Relaxed structures from a DFT study of a Mo vacancy near the interface of amorphous HfO2 on monolayer MoS2

They can include metastable forms and reference structures, such as a clean host or a free molecule. Learned potentials proposed many of the starting structures, and made any amorphous part.

A periodic cell (H8Hf46Mo15O96S32), relaxed in HSE06+D3(BJ):
197
Lattice="12.6898 0 0 0 10.9897 0 0 0 19.6023" pbc="T T T"
S 2.97 9.768 1.534
S 4.419 1.457 1.594
S 7.606 1.473 1.591
S 2.767 4.088 1.608
S 5.976 4.207 1.575
S 9.185 4.199 1.634
S 1.2 6.776 1.574
S 4.288 6.988 1.601
S 7.558 6.952 1.574
S 6.068 9.743 1.576
S 1.2 1.356 1.67
S 10.773 1.431 1.702
S 12.308 4.13 1.653
S 10.773 6.96 1.65
S 9.232 9.692 1.667
S 12.556 9.581 2.098
Mo 6.025 0.561 3.126
Mo 4.415 3.275 3.123
Mo 7.562 3.304 3.13
Mo 2.705 5.931 3.116
Mo 9.129 6.046 3.144
Mo 5.944 6.05 3.093
Mo 7.569 8.771 3.123
Mo 4.434 8.895 3.078
Mo 2.862 0.549 3.164
Mo 9.137 0.548 3.178
Mo 1.208 3.209 3.191
Mo 10.733 3.277 3.214
Mo 12.301 5.971 3.172
Mo 12.298 0.515 3.295
Mo 10.753 8.763 3.266
S 5.966 4.246 4.645
S 4.312 7.003 4.583
S 7.507 6.951 4.649
S 1.272 1.393 4.736
S 4.452 1.476 4.668
S 7.547 1.491 4.693
S 2.829 4.138 4.683
S 9.108 4.233 4.695
S 12.33 4.168 4.728
S 1.252 6.826 4.659
S 10.715 6.885 4.707
S 2.948 9.748 4.654
S 6.016 9.719 4.661
S 9.101 9.665 4.666
S 10.665 1.45 4.759
S 12.364 9.696 4.929
O 11.95 10.037 6.446
H 9.259 10.129 6.573
H 11.218 7.321 6.85
H 8.835 3.606 7.073
O 2.521 2.106 7.263
O 12.074 2.262 7.328
O 9.421 10.707 7.335
H 6.26 5.457 7.42
O 12.033 7.378 7.361
Hf 10.355 1.52 7.511
O 1.526 4.728 7.62
O 6.736 6.287 7.568
O 8.805 2.905 7.749
O 3.604 6.576 7.677
O 5.293 3.886 7.799
O 4.297 9.8 7.808
O 1.863 9.802 7.871
O 5.159 1.088 8.245
Hf 3.086 0.515 8.276
Hf 1.012 2.819 8.349
Hf 3.54 4.678 8.272
Hf 12.675 9.158 8.274
O 10.978 4.817 8.354
Hf 0.029 5.753 8.546
O 7.595 8.994 8.463
Hf 6.528 2.596 8.637
Hf 3.226 8.234 8.557
Hf 5.987 10.212 8.802
O 1.202 7.562 8.926
O 7.537 0.68 9.139
O 10.474 0.788 9.326
O 1.079 1.067 9.258
Hf 7.22 7.049 9.254
O 10.763 8.883 9.339
O 9.143 6.436 9.431
Hf 9.139 10.054 9.358
O 5.312 8.095 9.53
O 2.913 3.182 9.601
O 7.486 4.393 9.572
Hf 9.591 4.424 9.724
O 0.519 4.22 9.88
O 3.747 5.468 10.172
O 0.45 9.701 10.248
O 3.195 0.145 10.272
O 12.229 6.544 10.424
O 5.963 2.521 10.515
O 11.108 3.205 10.643
O 3.023 8.228 10.646
O 5.841 10.577 10.735
O 8.506 8.549 10.826
Hf 10.258 7.37 10.931
O 8.592 2.638 10.959
O 6.489 6.226 11.067
Hf 0.88 7.977 11.132
Hf 1.196 0.485 11.152
Hf 4.604 6.977 11.233
Hf 10.355 1.54 11.303
O 8.921 10.935 11.252
Hf 7.154 1.066 11.392
O 10.294 5.379 11.404
Hf 2.999 3.946 11.475
Hf 6.845 4.154 11.566
Hf 12.239 4.672 11.664
Hf 4.089 10.223 11.834
O 1.547 5.346 11.957
O 12.075 0.722 12.146
O 1.836 2.246 12.087
O 11.675 8.282 12.097
O 4.93 4.187 12.309
O 5.2 8.597 12.443
O 2.105 10.188 12.422
Hf 8.307 9.292 12.746
O 4.594 0.649 13.008
O 6.931 2.413 13.008
O 8.226 4.674 13.01
O 9.328 7.4 12.969
O 1.54 7.851 12.978
O 3.794 6.516 13.082
O 7.172 10.87 13.128
O 9.856 1.693 13.262
O 12.357 3.555 13.358
O 9.991 9.832 13.503
O 12.228 6.133 13.614
O 2.835 3.995 13.683
Hf 1.834 6.055 13.961
Hf 11.1 7.941 14.049
Hf 11.23 0.355 14.123
Hf 1.372 2.571 14.125
O 6.07 5.945 14.162
Hf 8.594 3.024 14.276
Hf 5.052 7.722 14.292
O 7.219 8.306 14.34
Hf 1.647 9.424 14.346
Hf 5.963 0.894 14.423
Hf 8.104 6.29 14.385
Hf 4.69 4.464 14.454
O 12.302 9.589 14.493
O 1.745 0.509 14.623
O 3.6 9.088 14.798
O 4.851 2.489 15.127
O 10.052 6.179 15.113
Hf 11.623 4.78 15.167
O 12.495 1.736 15.32
O 0.99 4.551 15.298
O 1.374 7.525 15.33
O 10.246 3.268 15.428
O 3.496 5.856 15.433
O 7.583 1.783 15.511
O 7.866 4.542 15.492
O 5.759 10.305 15.622
O 10.236 0.528 15.784
O 10.032 8.697 15.854
O 2.307 2.565 16.076
O 5.281 7.807 16.315
O 12.04 6.513 16.416
O 7.901 6.956 16.459
O 5.337 4.524 16.561
Hf 7.09 8.904 16.564
O 1.693 9.655 16.596
Hf 1.33 0.696 16.682
Hf 3.931 9.491 16.817
Hf 11.286 2.068 17.021
Hf 4.28 2.422 17.085
O 11.894 4.055 17.131
Hf 10.243 7.118 17.113
O 8.131 10.504 17.122
Hf 0.887 7.708 17.227
O 3.387 0.511 17.257
Hf 1.281 3.959 17.269
Hf 7.255 5.077 17.323
Hf 10.322 10.176 17.337
O 12.127 0.109 17.373
Hf 3.849 5.972 17.431
Hf 7.802 1.536 17.49
O 3.099 7.897 17.75
O 1.699 5.897 17.791
O 5.858 1.556 17.889
O 11.7 8.452 17.903
O 0.599 2.184 17.973
O 3.302 3.972 18.006
O 7.877 3.425 18.087
O 5.683 9.432 18.102
O 9.8 1.248 18.162
O 9.209 5.664 18.207
O 9.095 8.536 18.278
O 5.702 6.054 18.503
H 5.856 10.27 18.546
H 9.567 4.917 18.694
H 5.836 6.677 19.223
H 9.031 8.431 19.23

A periodic cell (H8Hf46Mo15O96S32, charge -1, net moment 1 μB), relaxed in HSE06+D3(BJ):
197
Lattice="12.6898 0 0 0 10.9897 0 0 0 19.6023" pbc="T T T"
S 12.202 9.769 1.409
S 12.374 4.039 1.546
S 9.198 4.146 1.546
S 1.291 6.708 1.527
S 7.599 6.902 1.535
S 10.836 6.891 1.493
S 9.105 9.698 1.533
S 1.28 1.308 1.587
S 4.398 1.336 1.61
S 7.552 1.403 1.56
S 10.728 1.433 1.569
S 2.87 4.051 1.594
S 6.009 4.133 1.557
S 4.38 6.915 1.622
S 5.949 9.637 1.608
S 2.241 9.265 2.731
Mo 12.432 5.897 3.023
Mo 9.213 5.995 3.045
Mo 10.773 8.79 2.973
Mo 6 0.467 3.14
Mo 9.143 0.506 3.086
Mo 12.303 0.491 3.08
Mo 1.262 3.154 3.116
Mo 4.468 3.185 3.126
Mo 7.603 3.244 3.083
Mo 10.755 3.236 3.106
Mo 2.852 5.864 3.132
Mo 6.029 5.967 3.09
Mo 7.583 8.724 3.086
Mo 2.855 0.536 3.229
Mo 4.52 8.692 3.231
S 10.852 6.932 4.511
S 12.338 9.617 4.454
S 7.591 1.427 4.642
S 10.717 1.408 4.637
S 12.368 4.128 4.616
S 6.049 4.155 4.633
S 9.187 4.195 4.619
S 1.301 6.732 4.609
S 7.641 6.889 4.6
S 2.797 9.578 4.65
S 9.197 9.618 4.551
S 1.184 1.36 4.676
S 4.471 1.411 4.722
S 2.872 4.051 4.66
S 4.451 6.809 4.675
S 6.091 9.637 4.72
H 9.03 10.122 6.649
H 11.42 7.457 6.758
H 8.989 3.407 7.119
O 2.487 2.047 7.234
O 12.184 7.533 7.338
O 11.91 10.686 7.259
O 9.157 10.771 7.346
O 12.05 2.587 7.359
H 6.294 5.438 7.438
Hf 10.719 1.2 7.504
O 1.601 4.769 7.628
O 6.714 6.301 7.569
O 3.637 6.628 7.673
O 5.328 3.888 7.81
O 4.303 9.812 7.809
O 8.934 2.83 7.895
O 1.907 9.798 7.95
Hf 3.094 0.537 8.321
O 5.168 1.1 8.265
Hf 1.035 2.868 8.338
Hf 3.594 4.734 8.291
O 11.014 5.021 8.336
Hf 12.657 9.302 8.377
Hf 0.101 5.841 8.548
O 7.558 8.99 8.486
Hf 3.245 8.245 8.632
Hf 6.595 2.601 8.655
Hf 5.974 10.228 8.838
O 1.289 7.535 9.063
O 7.496 0.675 9.242
O 1.066 1.13 9.303
Hf 7.205 7.064 9.26
O 10.45 0.731 9.415
O 9.103 6.432 9.431
O 10.713 8.85 9.4
Hf 9.109 10.064 9.388
O 2.967 3.213 9.596
O 7.493 4.381 9.568
Hf 9.621 4.409 9.593
O 5.297 8.102 9.569
O 0.553 4.268 9.877
O 3.724 5.535 10.185
O 3.175 0.175 10.323
O 0.443 9.724 10.34
O 12.212 6.555 10.442
O 5.965 2.538 10.525
O 11.11 3.198 10.582
O 3.062 8.294 10.748
O 8.461 8.54 10.848
O 5.794 10.574 10.774
Hf 10.228 7.355 10.924
O 8.561 2.637 11.023
O 6.494 6.22 11.075
Hf 1.18 0.525 11.187
Hf 0.877 7.965 11.166
Hf 10.315 1.564 11.305
Hf 4.623 6.986 11.285
O 8.885 10.927 11.303
Hf 7.116 1.062 11.421
O 10.274 5.349 11.363
Hf 2.981 3.986 11.467
Hf 6.865 4.155 11.558
Hf 12.214 4.677 11.621
Hf 4.051 10.2 11.861
O 1.528 5.393 11.969
O 1.819 2.294 12.099
O 11.652 8.267 12.116
O 12.057 0.768 12.181
O 4.918 4.225 12.302
O 5.23 8.602 12.488
O 2.082 10.234 12.476
Hf 8.287 9.3 12.758
O 4.566 0.632 13.048
O 6.89 2.425 13.043
O 8.215 4.682 13.037
O 9.301 7.401 12.987
O 1.536 7.876 13.016
O 3.785 6.536 13.123
O 7.151 10.873 13.169
O 9.833 1.698 13.29
O 12.338 3.59 13.356
O 9.977 9.836 13.515
O 2.817 4.022 13.688
O 12.221 6.162 13.652
Hf 1.813 6.072 13.977
Hf 11.08 7.953 14.048
Hf 11.206 0.364 14.125
Hf 1.347 2.601 14.133
O 6.056 5.962 14.187
Hf 8.57 3.025 14.282
Hf 5.046 7.741 14.329
Hf 5.935 0.899 14.441
Hf 4.673 4.479 14.448
Hf 8.089 6.295 14.402
O 7.21 8.318 14.386
Hf 1.627 9.447 14.373
O 12.284 9.597 14.513
O 1.728 0.535 14.654
O 3.583 9.097 14.824
O 4.826 2.508 15.136
O 10.037 6.189 15.131
Hf 11.605 4.79 15.168
O 12.474 1.763 15.325
O 0.972 4.559 15.31
O 10.224 3.282 15.442
O 1.368 7.539 15.361
O 7.562 1.793 15.535
O 7.849 4.544 15.511
O 3.477 5.857 15.458
O 5.739 10.307 15.649
O 10.221 0.535 15.799
O 9.998 8.71 15.869
O 2.292 2.588 16.093
O 12.028 6.514 16.442
O 5.267 7.814 16.358
O 7.88 6.953 16.478
O 5.318 4.528 16.578
Hf 7.088 8.91 16.585
O 1.677 9.674 16.623
Hf 1.313 0.718 16.698
Hf 3.919 9.51 16.834
Hf 11.264 2.083 17.021
Hf 4.263 2.451 17.092
O 11.875 4.067 17.141
Hf 10.224 7.122 17.113
Hf 0.865 7.722 17.24
O 8.115 10.52 17.152
O 3.369 0.529 17.283
Hf 1.26 3.977 17.281
Hf 7.236 5.079 17.334
Hf 10.309 10.186 17.35
O 12.112 0.128 17.38
Hf 3.833 5.99 17.443
Hf 7.781 1.55 17.505
O 1.683 5.915 17.809
O 3.087 7.921 17.791
O 5.831 1.564 17.903
O 11.672 8.468 17.897
O 0.583 2.204 17.989
O 3.283 3.992 18.025
O 7.847 3.434 18.121
O 5.668 9.478 18.125
O 9.78 1.275 18.166
O 9.199 5.66 18.207
O 9.053 8.527 18.265
O 5.687 6.055 18.52
H 5.844 10.352 18.492
H 9.563 4.907 18.678
H 5.832 6.683 19.232
H 8.962 8.422 19.214

A periodic cell (H8Hf46Mo15O96S32, net moment 2 μB), relaxed in HSE06+D3(BJ):
197
Lattice="12.6898 0 0 0 10.9897 0 0 0 19.6023" pbc="T T T"
S 4.343 1.642 1.544
S 5.893 4.381 1.547
S 1.07 6.915 1.515
S 7.446 7.112 1.536
S 10.641 7.064 1.537
S 2.846 9.936 1.538
S 5.925 9.909 1.546
S 9.049 9.892 1.527
S 1.152 1.575 1.574
S 7.498 1.641 1.56
S 10.636 1.626 1.577
S 2.698 4.304 1.559
S 12.201 4.26 1.571
S 9.059 4.351 1.581
S 4.21 7.152 1.571
S 12.59 9.658 2.109
Mo 2.792 0.743 3.123
Mo 5.921 0.729 3.093
Mo 9.065 0.697 3.105
Mo 12.208 0.792 3.123
Mo 1.127 3.395 3.116
Mo 10.616 3.43 3.145
Mo 4.329 3.458 3.081
Mo 7.469 3.469 3.103
Mo 2.644 6.115 3.097
Mo 12.219 6.092 3.067
Mo 5.851 6.222 3.071
Mo 9.031 6.19 3.087
Mo 7.463 8.949 3.064
Mo 10.541 8.9 3.069
Mo 4.327 9.043 3.065
S 12.521 9.661 4.169
S 7.479 1.637 4.643
S 4.368 1.666 4.639
S 2.737 4.308 4.633
S 5.876 4.414 4.622
S 1.138 6.958 4.612
S 7.431 7.127 4.608
S 10.638 7.081 4.603
S 4.231 7.164 4.585
S 9.03 9.825 4.597
S 5.919 9.883 4.628
S 2.845 9.971 4.65
S 1.151 1.579 4.66
S 10.609 1.595 4.69
S 12.227 4.323 4.657
S 9.025 4.39 4.661
H 9.003 10.089 6.707
H 11.291 7.382 6.964
O 11.934 10.553 7.144
O 2.54 1.982 7.224
H 9.098 3.331 7.152
O 12.122 2.497 7.324
H 6.353 5.366 7.445
O 12.165 7.46 7.355
O 9.2 10.737 7.386
Hf 10.8 1.109 7.542
O 1.644 4.707 7.623
O 6.788 6.226 7.554
O 3.69 6.55 7.66
O 5.375 3.816 7.805
O 4.348 9.736 7.83
O 9.031 2.741 7.914
O 1.94 9.724 7.949
Hf 3.137 0.452 8.302
O 5.219 1.024 8.251
Hf 1.091 2.801 8.338
Hf 3.644 4.664 8.297
O 11.053 4.946 8.327
Hf 0.004 9.234 8.376
O 7.611 8.925 8.483
Hf 0.14 5.767 8.556
Hf 3.284 8.17 8.619
Hf 6.637 2.526 8.663
Hf 6.021 10.156 8.848
O 1.316 7.476 9.039
O 7.543 0.611 9.26
O 1.087 1.049 9.281
Hf 7.255 6.992 9.257
O 10.559 0.624 9.439
O 9.151 6.363 9.437
O 10.753 8.775 9.399
Hf 9.155 9.993 9.413
O 2.999 3.146 9.595
O 7.543 4.304 9.563
Hf 9.668 4.336 9.599
O 5.349 8.026 9.566
O 0.588 4.198 9.871
O 3.772 5.461 10.186
O 3.211 0.114 10.31
O 0.477 9.659 10.337
O 12.259 6.486 10.448
O 6.004 2.472 10.528
O 11.156 3.124 10.582
O 3.1 8.222 10.732
O 5.836 10.507 10.779
Hf 10.273 7.282 10.934
O 8.505 8.474 10.854
O 8.608 2.569 11.031
O 6.539 6.148 11.07
Hf 1.218 0.461 11.177
Hf 0.919 7.903 11.163
Hf 10.363 1.497 11.322
Hf 4.669 6.923 11.279
O 8.935 10.865 11.314
Hf 7.158 0.996 11.428
O 10.322 5.277 11.37
Hf 3.028 3.915 11.473
Hf 6.912 4.09 11.561
Hf 12.26 4.605 11.627
Hf 4.089 10.142 11.857
O 1.572 5.317 11.969
O 1.856 2.228 12.096
O 11.695 8.204 12.12
O 12.105 0.702 12.196
O 4.965 4.155 12.309
O 5.258 8.538 12.486
O 2.119 10.171 12.469
Hf 8.333 9.236 12.766
O 4.609 0.574 13.042
O 6.935 2.362 13.048
O 8.257 4.621 13.044
O 9.347 7.337 12.993
O 1.58 7.811 13.012
O 3.827 6.464 13.118
O 7.193 10.808 13.174
O 9.88 1.636 13.302
O 12.378 3.521 13.364
O 10.02 9.772 13.531
O 2.861 3.952 13.691
O 12.264 6.096 13.655
Hf 1.855 6.007 13.976
Hf 11.253 0.299 14.136
Hf 1.389 2.533 14.134
Hf 11.129 7.889 14.053
O 6.099 5.898 14.195
Hf 8.616 2.966 14.288
Hf 5.077 7.672 14.324
Hf 5.974 0.843 14.438
Hf 4.716 4.412 14.447
Hf 8.132 6.235 14.407
O 7.25 8.258 14.384
Hf 1.672 9.384 14.371
O 12.329 9.533 14.525
O 1.771 0.471 14.657
O 3.628 9.042 14.826
O 4.873 2.45 15.146
O 10.081 6.134 15.142
Hf 11.647 4.731 15.174
O 12.519 1.694 15.342
O 1.014 4.497 15.313
O 1.417 7.475 15.36
O 7.604 1.734 15.538
O 10.268 3.223 15.453
O 7.898 4.489 15.523
O 3.52 5.79 15.457
O 5.779 10.261 15.664
O 10.266 0.479 15.813
O 10.048 8.657 15.889
O 2.336 2.524 16.098
O 5.308 7.758 16.348
O 12.074 6.463 16.446
O 7.923 6.906 16.491
O 5.362 4.468 16.6
Hf 7.123 8.859 16.567
O 1.72 9.613 16.627
Hf 1.357 0.655 16.703
Hf 3.959 9.449 16.837
Hf 11.307 2.026 17.03
Hf 4.307 2.384 17.101
Hf 10.274 7.068 17.123
O 11.918 4.01 17.151
Hf 0.917 7.66 17.244
O 8.156 10.455 17.174
O 3.413 0.469 17.288
Hf 1.305 3.915 17.281
Hf 7.272 5.03 17.334
O 12.151 0.069 17.416
Hf 3.874 5.924 17.44
Hf 10.347 10.129 17.356
Hf 7.823 1.496 17.504
O 1.727 5.849 17.826
O 3.13 7.853 17.783
O 5.88 1.508 17.921
O 11.735 8.407 17.939
O 0.628 2.147 18.001
O 3.327 3.924 18.042
O 7.888 3.385 18.13
O 5.717 9.38 18.135
O 9.82 1.219 18.187
O 9.246 5.611 18.223
O 9.132 8.475 18.311
O 5.723 6.051 18.526
H 5.9 10.246 18.519
H 9.616 4.819 18.617
H 5.883 6.836 19.056
H 9.057 8.283 19.246

A periodic cell (H8Hf46Mo15O96S32, charge -2), relaxed in HSE06+D3(BJ):
197
Lattice="12.6898 0 0 0 10.9897 0 0 0 19.6023" pbc="T T T"
S 1.222 1.633 1.537
S 4.417 1.683 1.534
S 7.583 1.651 1.543
S 5.964 4.4 1.545
S 1.14 6.974 1.53
S 7.511 7.128 1.522
S 10.687 7.054 1.511
S 6.004 9.944 1.531
S 9.168 9.886 1.51
S 2.904 9.986 1.53
S 10.743 1.617 1.566
S 2.776 4.327 1.554
S 12.261 4.297 1.561
S 9.138 4.35 1.574
S 4.264 7.195 1.566
S 0.012 9.646 2.058
Mo 10.67 8.858 3.044
Mo 7.55 8.974 3.038
Mo 9.156 0.698 3.082
Mo 2.827 0.806 3.082
Mo 6.001 0.754 3.077
Mo 12.348 0.785 3.1
Mo 1.194 3.428 3.1
Mo 10.694 3.419 3.13
Mo 4.407 3.482 3.081
Mo 7.544 3.48 3.089
Mo 2.68 6.144 3.068
Mo 12.226 6.125 3.074
Mo 5.912 6.247 3.058
Mo 9.093 6.196 3.076
Mo 4.397 9.095 3.064
S 0 9.626 4.084
S 1.231 1.622 4.639
S 7.568 1.644 4.622
S 4.427 1.679 4.621
S 2.8 4.346 4.621
S 12.281 4.335 4.641
S 5.955 4.438 4.611
S 9.102 4.384 4.644
S 1.165 6.981 4.59
S 10.679 7.085 4.609
S 4.278 7.197 4.558
S 7.494 7.154 4.584
S 9.148 9.819 4.559
S 6.016 9.911 4.609
S 2.909 9.974 4.602
S 10.714 1.567 4.667
H 8.986 10.107 6.646
H 11.416 7.392 6.784
H 9.009 3.327 7.128
O 11.936 10.56 7.182
O 2.546 2.004 7.276
O 12.087 2.502 7.394
H 6.327 5.375 7.401
O 12.184 7.462 7.363
O 9.178 10.705 7.376
Hf 10.774 1.101 7.476
O 1.619 4.697 7.648
O 6.757 6.224 7.572
O 3.679 6.531 7.684
O 5.359 3.802 7.821
O 4.333 9.721 7.848
O 8.957 2.763 7.914
O 1.927 9.71 7.975
Hf 3.124 0.441 8.302
O 5.204 1.015 8.266
Hf 3.62 4.643 8.288
O 11.034 4.939 8.348
Hf 1.072 2.793 8.363
Hf 12.682 9.227 8.386
Hf 0.118 5.764 8.548
O 7.588 8.909 8.499
Hf 3.27 8.154 8.628
Hf 6.627 2.522 8.655
Hf 6.006 10.148 8.849
O 1.308 7.455 9.067
O 7.525 0.599 9.26
O 1.08 1.036 9.299
Hf 7.231 6.978 9.265
O 10.504 0.645 9.404
O 9.131 6.357 9.443
O 10.741 8.778 9.417
Hf 9.138 9.992 9.393
O 2.986 3.148 9.625
O 7.513 4.316 9.581
Hf 9.641 4.329 9.599
O 5.329 8.012 9.582
O 0.578 4.197 9.897
O 3.749 5.464 10.191
O 3.203 0.109 10.317
O 12.228 6.482 10.446
O 0.47 9.643 10.357
O 5.994 2.462 10.529
O 11.135 3.126 10.59
O 3.084 8.221 10.748
O 5.826 10.495 10.785
Hf 10.251 7.282 10.936
O 8.486 8.468 10.862
O 8.59 2.562 11.02
O 6.52 6.145 11.093
Hf 1.21 0.452 11.188
Hf 0.902 7.881 11.174
Hf 10.344 1.486 11.298
Hf 4.649 6.913 11.289
O 8.916 10.857 11.309
Hf 7.143 0.989 11.428
O 10.295 5.275 11.378
Hf 2.994 3.933 11.479
Hf 6.885 4.081 11.566
Hf 12.231 4.608 11.628
Hf 4.075 10.133 11.859
O 1.54 5.348 11.978
O 1.835 2.227 12.108
O 11.678 8.189 12.128
O 12.084 0.698 12.182
O 4.935 4.15 12.31
O 5.242 8.534 12.495
O 2.115 10.175 12.488
Hf 8.309 9.228 12.768
O 6.917 2.355 13.047
O 8.237 4.61 13.044
O 9.325 7.332 13
O 1.562 7.819 13.029
O 4.6 0.556 13.053
O 3.802 6.462 13.127
O 7.181 10.806 13.184
O 9.859 1.634 13.286
O 12.359 3.53 13.368
O 10.001 9.768 13.522
O 2.827 3.963 13.697
O 12.244 6.105 13.676
Hf 1.827 6.015 13.994
Hf 11.229 0.301 14.127
Hf 1.362 2.537 14.142
Hf 11.102 7.889 14.063
O 6.075 5.893 14.188
Hf 8.592 2.956 14.291
Hf 5.059 7.671 14.335
Hf 8.108 6.227 14.408
O 7.228 8.249 14.385
Hf 1.651 9.385 14.388
Hf 5.958 0.83 14.457
Hf 4.687 4.417 14.454
O 12.306 9.536 14.519
O 1.745 0.472 14.662
O 3.604 9.036 14.845
O 4.842 2.444 15.134
O 10.058 6.13 15.148
Hf 11.621 4.733 15.187
O 12.489 1.694 15.332
O 0.988 4.503 15.326
O 10.246 3.219 15.444
O 1.377 7.479 15.379
O 7.581 1.731 15.547
O 7.868 4.479 15.516
O 3.495 5.802 15.462
O 5.756 10.252 15.683
O 10.243 0.471 15.798
O 10.017 8.648 15.881
O 2.3 2.527 16.097
O 5.291 7.75 16.347
O 12.043 6.459 16.474
O 7.9 6.883 16.476
O 5.334 4.467 16.579
Hf 7.114 8.836 16.607
O 1.691 9.615 16.638
Hf 1.329 0.655 16.706
Hf 3.95 9.452 16.857
Hf 11.278 2.021 17.03
Hf 4.275 2.391 17.096
O 11.888 4.006 17.149
Hf 10.238 7.067 17.136
O 8.13 10.464 17.138
O 3.387 0.47 17.273
Hf 1.274 3.917 17.295
Hf 7.25 5.018 17.34
Hf 0.885 7.663 17.269
O 12.121 0.065 17.398
Hf 10.309 10.134 17.356
Hf 7.784 1.486 17.526
Hf 3.848 5.928 17.454
O 1.698 5.853 17.819
O 3.1 7.852 17.77
O 5.842 1.535 17.9
O 11.676 8.421 17.934
O 0.591 2.141 17.986
O 3.296 3.932 18.023
O 7.881 3.376 18.11
O 5.703 9.304 18.148
O 9.793 1.201 18.165
O 9.202 5.614 18.217
O 9.033 8.475 18.263
O 5.7 6.014 18.511
H 9.547 4.898 18.757
H 5.883 10.016 18.77
H 5.836 6.64 19.229
H 8.913 8.351 19.207
